First-principles data

The (001) surface plane of monoclinic C12H8CoN2O6 in C2/c, No. 15 (C termination above HN, from the bulk band edges) was studied in HSE06, where its valence band maximum below the vacuum level equals 6.38 eV.

Within HSE06, the (001) surface plane of monoclinic Ba2Mg2P3 in C2/m, No. 12 (P termination above Ba, from the bulk band edges) is found to have a valence band maximum below the vacuum level of 3.15 eV.

The (001) surface of La3GaOS5 in Pnma (ending in GaS over S and La, from the bulk band edges) was studied in HSE06, where its valence band maximum below the vacuum level equals 7.04 eV.

Within HSE06, the (010) surface plane of orthorhombic ordered MgSe0.75S0.25 in Pmn2_1, No. 31 (Mg2Se2 termination above Mg2SeS, from the bulk band edges) is found to have a valence band maximum below the vacuum level of 6.97 eV.